First-principles data

## In2CuNiPd in P3m1, No. 156, (11-20) slab, 4.3 Å film
PBEsol results
remark: doubtful
D(E) averaged from about 0.2 eV below to about 0.2 eV above EF: 0.637 states/eV per atom

## ZnRu4Ti5 in P4/mmm, No. 123
PBEsol results
compression modulus: 203 GPa

## ReW3Se4Te4 in Imm2, No. 44, As at the Se position (next to 3 W), 25% As
rVV10 results
a-axis length: 3.481 Å
b lattice parameter: 27.16 Å
unit-cell edge length c: 6.021 Å
average distance from the impurity site to the 3 nearest atoms: 2.575 Å
change in cell volume per atom: -1.604 %

## V2PtTe6, 2D form
r2SCAN results
D(E) averaged from about 0.4 eV below to about 0.4 eV above EF: 0.472 states/eV per atom
spin polarization around the Fermi energy: 44.54 %
largest atomic spin magnetic moment: 1.707 Bohr magnetons

## Al4ZnFe3 in P4/mmm, No. 123, neutral Al-on-Fe antisite defect (site 1 of 3), 32-atom cell
PBEsol+DMFT results
largest long-lived d-shell local moment in the paramagnetic state: 1.118 Bohr magnetons
highest instantaneous on-site magnetic moment of the d electrons: 1.941 Bohr magnetons

## TaKO3 in C2/c, No. 15, neutral vacancy on the Ta sublattice (4-fold site), 40-atom cell
r2SCAN results
remark: doubtful
net μ_spin per cell: 1 Bohr magnetons

## AlLuO3 in Imma, No. 74, neutral vacancy on the O sublattice (3-fold site), 40-atom cell
DSH results
calculated electronic gap between occupied and empty levels: 3.863 eV

## InYSe3 in R3c, No. 161
PET-MAD-S 1.6+D3(BJ) (machine-learned potential) results
G_VRH: 16.60 GPa
VRH Young's modulus: 45.83 GPa
second-order elastic constant C11: 95.71 GPa
second-order elastic constant C12: 61.70 GPa
second-order elastic constant C13: 47.11 GPa
second-order elastic constant C33: 79.21 GPa

## AlGa2Pd2, slab model of the (10-10) surface, about 11 Å thick (on the ordered crystal's own axes), with Sn for the outermost Ga
HSE06 results
work function φ: 4.55 eV

## TiMn2Sb in Fm-3m, Pb substituting for Sb, 1 in 8
SOGGA results
D(E) averaged from about 0.4 eV below to about 0.4 eV above EF: 0.812 states/eV per atom
spin polarization around the Fermi energy: -55.30 %
net μ_spin per cell: 8.554 Bohr magnetons
largest atomic spin magnetic moment: 0.734 Bohr magnetons

## Cr4W3V in P4/mmm, No. 123
BEEF-vdW results
remark: doubtful: it includes the strain energy of another functional's geometry
formation enthalpy: 0.00 eV/atom

## Ir2AuZn3 in P4/mmm, (101) surface, 11.6 Å film
LDA results
D(E) averaged from about 0.2 eV below to about 0.2 eV above EF: 0.459 states/eV per atom

## Nb4Pt in Fmmm, (100) surface, 6.9 Å film
mBEEF results
remark: doubtful: it includes the strain energy of another functional's geometry
E_surf: 2.55 J m⁻²

## In4Eu in C2/m, No. 12, (110) slab, 8.8 Å film
r2SCAN results
D(E) averaged from about 0.2 eV below to about 0.2 eV above EF: 0.515 states/eV per atom
spin polarization around the Fermi energy: 48.72 %
largest atomic spin magnetic moment: 7.015 Bohr magnetons

## tetragonal WO3 in P4/ncc, No. 130, Hf at the W position, 1 in 8
CAM-B3LYP results
calculated maximum bandgap in the neighbourhood of the Fermi energy: 2.173 eV
calculated electronic gap between occupied and empty levels: 0.000 eV
experimental value: WO3 (P21/c): band gap = 2.8 eV (n-type)

## NbOI3 in C2, No. 5, Mo at the Nb position, 1 in 6
HSE06 results
remark: doubtful: it includes the strain energy of another functional's geometry
ΔE_sub: 2.20 eV

## ZnCdO2 in Pna21, No. 33, (100) slab, 14.7 Å film
PBEsol results
calculated Eg (direct): 0.330 eV

## SiO2 in P1, No. 1, C at the O position (site 3 of 8), 1 in 32
HSE06 results
remark: doubtful: it includes the strain energy of another functional's geometry
ΔE_sub: 8.01 eV

## Ga6Sr in P4/nbm, No. 125, (101) slab, 11.9 Å film
vdW-DF-C09 results
remark: doubtful: the cells may differ in a second way, such as a distortion that only some of them made, so their differences needn't come from the stated change
work function φ: 3.42 eV

## Mo6NbTi in P4/mmm, No. 123, neutral Mo-on-Nb antisite defect, 32-atom cell
r2SCAN results
mean radial displacement of the defect's first coordination shell (positive outward): -0.021 Å
maximum host-atom displacement: 0.021 Å

## AuPdSrAsSb in P4/nmm, No. 129
PBEsol results
atomic volume: 22.3 Å³/atom

## Cu4IrNb in F-43m, No. 216, Ru at the Cu position, 1 in 16
PBEsol results
ΔE_sub: 1.08 eV

## LaRuSn3 in I4mm
PET-OMat-S (machine-learned potential) results
compression modulus: 72 GPa

## SnCa12Si3O4 in Pm, No. 6
MACE-MPA-0 (machine-learned potential) results
remark: doubtful
formation enthalpy: -1.57 eV/atom